Calculations on a neutral Te vacancy (V_Te) (site 2 of 2) in ordered ZnS₀.₆Te₀.₄ (Cm, no. 8) (30-atom supercell, referenced to the pure elements) with GAM (remark: doubtful: it includes the strain energy of another functional's geometry) yield a formation energy of 1.36 eV.
Calculations on a neutral Co vacancy (Vac_Co) in PdPtCoV (I4̄m2, no. 119) (32-atom supercell, referenced to the pure elements) with PET-OMat-S (machine-learned potential) yield a formation energy of 1.41 eV.
With PBEsol, we obtain for a neutral Sc vacancy (V_Sc) in ScSeS (C2/m, no. 12) (36-atom supercell, referenced to the pure elements) a formation energy of 5.89 eV.
With PET-OMat-S (machine-learned potential), we obtain for a neutral Y interstitial (Yᵢ) in AlY₃O₆ (R3̄, no. 148) (40-atom supercell, referenced to the pure elements) a formation energy of 4.85 eV.
With HSE06, we obtain for a neutral Cd interstitial (Cdᵢ) in ordered Mg₀.₅Cd₀.₅S (Pmc2₁, no. 26) (32-atom supercell, referenced to the pure elements) a formation energy of 2.81 eV.
With PBEsol, we obtain for a neutral N vacancy in CuH3NCl (I213) (48-atom cell, from the pure elements) a formation energy of 4.14 eV.
With PBEsol, we obtain for a neutral Se-on-Hg antisite (site 1 of 4) in MgHg4SeTe4 (Imm2) (30-atom cell, from the pure elements) a formation energy of 1.39 eV.
With r2SCAN+SOC, we obtain for a neutral Rh-on-Pd antisite (Rh_Pd) in PdRh₃Y₄ (P4/mmm, no. 123) (32-atom supercell, referenced to the pure elements) a formation energy of 0.06 eV.
With HSE06, we obtain for a neutral Co-on-Ru antisite (Co_Ru) in CoRuMgSi (F4̄3m, no. 216) (32-atom supercell, referenced to the pure elements) (remark: doubtful: it includes the strain energy of another functional's geometry) a formation energy of 0.72 eV.
Calculations on a neutral Se vacancy (V_Se) (site 8 of 8) in PtSnZr₂Se₈ (P3m1, no. 156) (36-atom supercell, referenced to the pure elements) with r2SCAN+D3(BJ)-ATM (remark: doubtful: it includes the strain energy of another functional's geometry) yield a formation energy of 2.24 eV.
Calculations on a neutral La interstitial in LaHf2Ir2 (I4/mmm) (25-atom cell, from the pure elements) with PBEsol yield a formation energy of 2.96 eV.
Calculations on a neutral Ni-on-Co antisite (Ni_Co) in W₂NiCoP₄ (P3̄m1, no. 164) (32-atom supercell, referenced to the pure elements) with PBEsol yield a formation energy of 0.28 eV.
With r2SCAN, we obtain for a neutral O vacancy (V_O) (next to 1 Ge, 1 Hf and 1 Sn) in Sn₂HfGeO₈ (Immm, no. 71) (24-atom supercell, referenced to the pure elements) a formation energy of 4.54 eV.
With SevenNet-l3i5 (machine-learned potential), we obtain for a neutral Ir vacancy (site 1 of 3) in La2Ir4CuSi3 (P-4m2) (30-atom cell, from the pure elements) a formation energy of 2.26 eV.
Calculations on a neutral N interstitial defect (Nᵢ) in WNb₂TaP₄ (Pmm2, no. 25) (32-atom supercell, referenced to the pure elements) with AM05 (remark: doubtful: it includes the strain energy of another functional's geometry) yield a formation energy of 0.97 eV.
Calculations on a neutral Ra vacancy in RaThN2 (P63/mmc) (32-atom cell, from the pure elements) with r2SCAN yield a formation energy of 3.24 eV.